Calculated properties

According to GFN1-xTB (tight binding), AsGaIn3N3 (space group P3m1) has a volume per atom of 17.9 Å³ per atom.
At the PET-OMat-S (machine-learned potential) level, Ir2Ni2SiGe3 (space group Pm) (at 4 GPa) shows a volume per atom of 14.1 Å³ per atom.